First-principles data

- α-Ti: DFT (PBEsol) density 4.779 g/cm3, mean nearest-neighbor separation 2.835 angstrom, cell parameter a 2.897 angstrom, length of lattice vector c 4.577 angstrom, mean distance between the titanium site and the 12 closest atoms 2.866 angstrom; vs lab value: density = 4540 kg/m³ (at STP), a = 2.95, c = 4.681 Å (α (hcp), XRD)
- trigonal BGaP2 in P3m1: DFT (PBEsol) density 3.801 g/cm3, mean nearest-neighbor separation 2.074 angstrom, cell parameter a 3.489 angstrom, length of lattice vector c 5.906 angstrom, mean distance between the boron site and the 4 closest atoms 2.071 angstrom